First-principles data

formula & space group & system & theory & remark & result \\
\hline
bond scission of adsorbed SiHBr that gives SiBr* and H* on molybdenum (321) & - & - & rev-vdW-DF2 & this method missed its lab check; the path may rise further; only an estimate, as no saddle converged; the top lies below the separated reactants or products & reaction barrier measured from the adsorbed reactant 0.12 eV \\
gas-phase reaction SnMe3(OEt) → SnHMe3 + MeCHO & - & - & ωB97M-V//PBE0-D3(BJ) & not checked against measurements & single-step enthalpy barrier at 298 K 203.0 kJ/mol; single-step Gibbs free energy barrier at 298 K and 1 bar 206 kJ/mol; single-step Gibbs free energy barrier at 500 K and 1 bar 206 kJ/mol; single-step Gibbs free energy barrier at 700 K and 1 bar 206 kJ/mol \\
gas-phase reaction TaCl3(OH)2 → TaCl3(OH) + OH & - & - & a collision-limit estimate on r2SCAN-D4//PBE0-D3(BJ) & not checked against measurements & maximum possible log10 k∞ at 200 °C, k∞ in s⁻¹ -29.7; maximum possible log10 k∞ at 300 °C, k∞ in s⁻¹ -21.3; maximum possible log10 k∞ at 400 °C, k∞ in s⁻¹ -15.4 \\
fluorine-passivated α-Al₂O₃(0001) with 15.3 fluorine atoms per nm² & - & reaction AlCl2* + F* + SiCl4(g) → AlCl3* + SiFCl3(g) at a top Al atom (originally bonded to 3 O and 3 F), 1.37 nm² cell & HSE06-D3(BJ)//r2SCAN+rVV10 & not checked against measurements; a state may be metastable & reaction energy of the ligand's uptake 0.76 eV \\
Cu/TiN/Cu sandwich with fcc (111) metal and a 6-plane B1 TiN(001) interlayer & - & listed from the bottom up, matched at 5:3:5 surface cells, strained by up to 2.3%, each crystal's close-packed rows turned from the last one's by 14° then 14°, the two leads aligned & RPBE & the same calculation in r2SCAN missed its lab check; an idealized interface & Wa of the upper Cu/TiN interface 0.71 J/m2 \\
amorphous In-Ga oxide (In:Ga = 3:1) & - & O atom (bonded to 3 In and 1 Ga; 3.65 Å from the defect) at interstitial H (charge -1; as a hydroxyl; nearest metals In at 2.6 Å, Ga at 2.6 Å, In at 2.8 Å, In at 2.8 Å and In at 3.1 Å) & LAK on r2SCAN geometries & such values missed their lab check; a learned potential made the glass; it may ionize in a larger cell; metals trap two of the electrons, and in HSE06 such forms are almost never as stable as charge +1; includes a lasting rearrangement of the glass & ¹⁷O QCC (C_Q) 2.13 MHz \\
beta-Si₃N₄ & - & Mg-C pair (Mg_Si–C_Si), charge -2, C1 symmetry & PBEsol at r2SCAN's lattice & further local modes may be missing & defect bond length d_C-N (shortest) 1.325 Å \\
bare Si(001) slab with the (2×1) reconstruction & - & band of the antisymmetric stretch of H bonded to two Si (one mode per cell) at the reacting site after the step Si2H6(g) → Si2H5* + H* (at the two atoms of one dimer (bare Si and bare Si)), 2.4 nm² cell & DFT-PBEsol & the product may have lower forms & band position (harmonic approximation) 1724 cm-1 \\
Mo monomer on Ru(101̄0) & - & - & RPBE & the same calculation in r2SCAN+rVV10 missed its lab check on barriers; the program warned about an electronic state; the slab's magnetism may be an artefact & barrier for replacement of a surface-layer atom by the adatom (exchange process) 1.494 eV \\
first transition state in the aqueous cleavage of the Si-Si bond of SiH(OSiH3)(SiH3)-SiH3 (a cluster model of silicon's native oxide) by HF & - & 3 further explicit waters, etchant at 1 mol/L, associative path; at this point: Si-F forms and 2 H transfers & B3LYP-D4/C-PCM & - & length of the Si–Si bond to the leaving group 2.345 Å; magnitude of the imaginary frequency ν‡ 493 cm-1; forming Si–F bond distance 2.022 Å; forming bond–leaving group bond angle 84 degrees \\
MoP & P6̄m2, no. 187 & Al substituting for Mo & PBEsol on r2SCAN geometries & not checked against measurements & heat of solution of aluminum (references: bulk Al and bulk Mo) 2.37 eV \\
4H-SiC & P6₃mc, no. 186 & B substituting for C, 4H polytype, quasi-cubic (k) C site, neutral, 1 unpaired electron, 1e20 defects/cm³, averaged over directions & HSE06 (partly with r2SCAN force constants) + T-matrix and Boltzmann transport & the same calculation in r2SCAN missed its lab check; leaves out scattering by the defect's spin or reorientation; rough, as its electronic state depends on the k-points; the force constants are rough & LTC at 300 K with a 20 nm boundary MFP 25.7 W m-1 K-1; LTC at 300 K with a 100 nm boundary MFP 53.9 W m-1 K-1; LTC at 300 K with a 1000 nm boundary MFP 91.1 W m-1 K-1 \\
model native oxide of Mo: a-MoO₃, 4.1 OH nm⁻² & - & reaction O-H* + Mo(NtBu)2(NMe2)2 → O-Mo(NtBu)2(NMe2)* + HNMe2 (Mo(NtBu)2(NMe2)2 = bis(tert-butylimido)bis(dimethylamido)molybdenum), 1.46 nm² cell & r2SCAN+rVV10 & one patch of a glass that a learned potential made & d_Mo-O (new bond, product state) 2.00 Å \\
gaseous C2F5CH=CH2 & - & name: 3,3,4,4,4-pentafluoro-1-butene & binary-encounter-Bethe (BEB) theory on Hartree-Fock orbitals with an ωB97M-V threshold & - & peak total electron-impact ionisation cross-section 11.2 Å² \\
SrAu₃Al₂ & Pnma, no. 62 & r2SCAN structure, axes b < c < a & r2SCAN + SOC & - & ρλ along the a axis at constant λ 31.7 ×10⁻¹⁶ Ω m²; ρλ along the b axis at constant λ 25.0 ×10⁻¹⁶ Ω m²; ρ₀λ product along c (constant mean free path approximation) 26.6 ×10⁻¹⁶ Ω m²; resistivity-mean free path product ρλ in the constant-λ approximation (from the orientationally averaged conductivity) 27.5 ×10⁻¹⁶ Ω m² \\
EtOH adsorbed on bare TiN(100) & - & coverage 0.86 per nm², intact & rev-vdW-DF2 & the same calculation in r2SCAN+rVV10 missed its lab check & adsorbate binding energy Eb (more negative = stronger binding) -0.78 eV \\
the reaction Ti(C6H6)2(g) + 3 Al(CH3)3(g) → Al3Ti(s) + 7/2 C6H6(g) + 9 H2(g) & - & - & RPBE//rev-vdW-DF2 & this method missed its lab check, putting depositions too far uphill & ΔEel for the reaction 2.17 eV; reaction free energy ΔG(T = 200 °C, pi = 1 bar for each gas) -2.68 eV; reaction free energy ΔG(T = 300 °C, pi = 1 bar for each gas) -3.42 eV; reaction free energy ΔG(T = 400 °C, pi = 1 bar for each gas) -4.17 eV \\
AlMe2Cl adsorbed on dried amorphous SiO2, with strained, exposed Si and 1.4 free OH per nm² & - & coverage 0.69 per nm², intact & RPA@PBEsol//r2SCAN+rVV10 & not checked against measurements; one small patch, and a learned potential made the glass; counts from the monomer, though the vapour can be largely dimers; the surface is metastable, as it has a lower form; at best metastable, as a reacted form is lower in r2SCAN+rVV10 & adsorbate binding energy Eb (more negative = stronger binding) -1.57 eV \\
amorphous InGaO_x (In/Ga = 1/1) & - & H atom (of a hydroxyl; nearest O at 1.038 and 1.46 Å; its O has Ga at 1.86 Å (which has 4 O), In at 2.14 Å (5 O)) at interstitial H (charge +1; as a hydroxyl; nearest metals Ga at 2.4 Å, In at 2.7 Å, Ga at 2.8 Å, In at 2.9 Å and In at 3.1 Å) & HSE06 on r2SCAN geometries & such values missed their lab check, which had only other elements; a learned potential made the glass; includes a lasting rearrangement of the glass & ²H quadrupole coupling C_Q (eQV_zz/h) 0.122 MHz; EFG asymmetry parameter η 0.15 \\
CHCHCHC(a) → CHCHCC(a) + H(a) on IrAl(110)-Al/Ir & - & - & harmonic transition-state theory on RPBE//rev-vdW-DF2 & - & log₁₀ of the forward rate constant kf (s⁻¹) at 200 °C 0.5; log₁₀ of the forward rate constant kf (s⁻¹) at 300 °C 2.7; log₁₀ of the forward rate constant kf (s⁻¹) at 400 °C 4.3; log₁₀(k_−1/s⁻¹), reverse step, per site with θ = 1 for each reacting adsorbate, T = 300 °C 2.0 \\
monolayer PtSe₂ on monolayer ZrS₂ (parallel, AbC AbC stacking) & - & sites lettered from the bottom, anions in capitals, strained to a common lattice & r2SCAN+rVV10 & not checked against measurements & calculated energy band gap 0.66 eV \\
HfO₂, polar orthorhombic phase (Pca21) & - & (011) film at -1% biaxial strain & DFT-r2SCAN & not checked against measurements & lattice parameter a 5.194 Å; unit-cell parameter b 5.030 Å; lattice constant c 5.052 Å \\
wurtzite GaN & P63mc & Co on Ga's site, charge 0, spin 2, about Cs symmetry, nucleus: Co with 4 N at 1.94 to 1.96 Å, part of the defect and with the most spin & r2SCAN on HSE06 geometries & - & net spin within the atom's Voronoi cell 2.891 electrons \\
amorphous InGaZnO4 of low density (5.24 g/cm³) & - & In atom (bonded to 5 O; 3.52 Å from the defect) at an O vacancy (charge +2; the missing O was bonded to 1 In, 1 Ga and 1 Zn; nearest metals In at 2.2 Å, Zn at 2.7 Å, Ga at 2.8 Å, Zn at 3.0 Å and Zn at 3.2 Å) & HSE06 on r2SCAN geometries & such values missed their lab check, which had only other elements; a learned potential made the glass; the sign means little, as η is near 1 & C_Q (e²qQ/h) of ¹¹⁵In 155 MHz \\
magnesium and tantalum co-doped AlN, hexagonal BN-like polymorph with planarity enforced, 25% and 12.5% of cation sites respectively & - & clamped to the wurtzite phase's (0001) plane at -1% biaxial strain, one quasi-random Al30Mg12Ta6N48 cell & DFT-r2SCAN & not checked against measurements & energy relative to the wz film 304.4 meV per formula unit \\
TaN(101̄1) surface reaction Ta(NH)I* → TaNI* + H* (ε phase, N-terminated slab) & - & - & harmonic transition-state theory on rev-vdW-DF2 & this method missed its lab check on barriers & log₁₀ of the forward rate constant kf (s⁻¹) at 200 °C 6.0; log₁₀ of the forward rate constant kf (s⁻¹) at 300 °C 7.3; log₁₀ of the forward rate constant kf (s⁻¹) at 400 °C 8.1; log₁₀(k_−1/s⁻¹), reverse step, per site with θ = 1 for each reacting adsorbate, T = 300 °C 0.6 \\
W(110), with half a layer of O in threefold hollows (2×1) & - & etch step *W + *OH + HCl(g) → *W-Cl + H2O(g) (HCl turning OH into H2O; once the site has reacted with 1 HCl), 1.13 nm² cell & transition-state theory on rev-vdW-DF2//r2SCAN+rVV10 & not checked against measurements; a lower path may exist & log10 of the pseudo-first-order rate constant in s⁻¹ per free site, from the gas at 1 Torr and 25 °C 4.1; log10 of the pseudo-first-order rate constant in s⁻¹ per free site, from the gas at 1 Torr and 250 °C 3.5; log10 of the pseudo-first-order rate constant in s⁻¹ per free site, from the gas at 1 Torr and 600 °C 3.2; base-10 logarithm of the forward rate constant in s⁻¹ at 25 °C, with the adsorbed state as the initial state 6.9; base-10 logarithm of the forward rate constant in s⁻¹ at 250 °C, with the adsorbed state as the initial state 9.3; base-10 logarithm of the forward rate constant in s⁻¹ at 600 °C, with the adsorbed state as the initial state 10.6 \\
wurtzite AlN doped with 4.17% B on the cation sites & - & (0001) film at +1% biaxial strain, one quasi-random Al46B2N48 cell & r2SCAN+rVV10 & this method missed its lab check & piezoelectric coupling coefficient kt^2 8.4 % \\
the second transition state in the aqueous cleavage of the Si-O bond of Si(OSiH3)(OH)2-OSiH3 (a cluster model of SiO2) by H2SO4 & - & 3 further explicit waters, etchant at 1 mol/L, its parts already together, associative path; at this point: Si-O breaks & ωB97M-V/SMD//B3LYP-D4 & - & Si–O(leaving group) Wiberg bond index 0.17; IAO net charge q(Si) of the central atom 1.91 e; net atomic charge of the leaving O from IAO population analysis -0.86 e \\
gas-phase reaction Zn(iBu)2 → Zn(iBu) + iBu & - & - & a collision-limit estimate on ωB97M-V//PBE0-D3(BJ) & not checked against measurements & maximum possible log10 k∞ at 200 °C, k∞ in s⁻¹ -11.5; maximum possible log10 k∞ at 300 °C, k∞ in s⁻¹ -5.9; maximum possible log10 k∞ at 400 °C, k∞ in s⁻¹ -1.9 \\
Ni₂Al₃ & P3̄m1, no. 164 & substitutional H (H_Al) in the off-centre configuration, the 1a Al site & DFT-PBEsol & not checked against measurements & E_f − E_f,min for H sites, Ni-rich limit bounded by zero native defect formation energy 1.88 eV; E_f − E_f,min for H sites, Al-rich limit bounded by zero native defect formation energy 2.49 eV; formation energy relative to the most stable H site, at the midpoint of the chemical potential range 2.19 eV \\
aqueous conversion of [Ga(HO2)3(H2O)2] (trigonal bipyramidal, singlet, ligand bound by 3 O, protonated at O ×3) to [Ga(HO2)2(H2O2)(OH)(H2O)] (trigonal bipyramidal, singlet, ligand bound by 2 O and 1 OH, protonated at O ×3 and coordinated O) & - & balanced by liquid water; ligand, in any protonation state: peroxide & LC-ωPBE-D3(BJ)/SMD//B3LYP-D4 with no outer waters & not checked against measurements & standard Gibbs energy change (ΔG°, 25 °C) 3.2 kJ/mol \\